Calculated properties

When Ag3BiTe3 (space group R-3) is calculated with a search for surface states (r2SCAN+rVV10) (remark: may differ on a face or cut of like energy; a narrow gap among heavy atoms, without spin-orbit coupling), the calculated energy depth to which empty surface states extend into the bandgap is 0.05 eV, the calculated extent of occupied surface states into the band gap is 0.00 eV and the calculated total in-gap energy width of surface states is 0.05 eV. We ran a search for surface states (r2SCAN) on barium disilicate (BaSi₂O₅) (space group Cmce) and found that its calculated energy depth to which empty surface states extend into the bandgap is 0.00 eV, its calculated extent of occupied surface states into the band gap is 0.00 eV and its calculated total in-gap energy width of surface states is 0.00 eV. When AgCu₃Al₄Te₈ (space group P1) is calculated with a search for surface states (r2SCAN+rVV10) (remark: may differ on a face or cut of like energy), the calculated energy depth to which empty surface states extend into the bandgap is 0.14 eV, the calculated extent of occupied surface states into the band gap is 0.00 eV and the calculated total in-gap energy width of surface states is 0.14 eV. We ran a search for surface states (r2SCAN+rVV10) on ordered ZnSnSb₁.₅P₀.₅ (space group C2) (remark: may differ on a face or cut of like energy) and found that its calculated energy depth to which empty surface states extend into the bandgap is 0.00 eV, its calculated extent of occupied surface states into the band gap is 0.00 eV and its calculated total in-gap energy width of surface states is 0.00 eV. We ran a search for surface states (r2SCAN) on wurtzite-derived Mg₂SbN₃ (remark: may differ on a face or cut of like energy) and found that its calculated energy depth to which empty surface states extend into the bandgap is 0.02 eV, its calculated extent of occupied surface states into the band gap is 0.00 eV and its calculated total in-gap energy width of surface states is 0.02 eV. We ran a search for surface states (r2SCAN+rVV10) on ordered Hg₀.₂Cd₀.₈Se (space group R3m) (remark: may differ on a face or cut of like energy) and found that its calculated energy depth to which empty surface states extend into the bandgap is 0.00 eV, its calculated extent of occupied surface states into the band gap is 0.00 eV and its calculated total in-gap energy width of surface states is 0.00 eV. We ran a search for surface states (r2SCAN) on CaZrN₂ (space group R3̄m) and found that its calculated energy depth to which empty surface states extend into the bandgap is 0.00 eV, its calculated extent of occupied surface states into the band gap is 0.05 eV and its calculated total in-gap energy width of surface states is 0.05 eV. When Zn₃BeS₄ (space group I4̄2m) is calculated with a search for surface states (r2SCAN) (remark: may differ on a face or cut of like energy), the calculated energy depth to which empty surface states extend into the bandgap is 0.01 eV, the calculated extent of occupied surface states into the band gap is 0.04 eV and the calculated total in-gap energy width of surface states is 0.05 eV.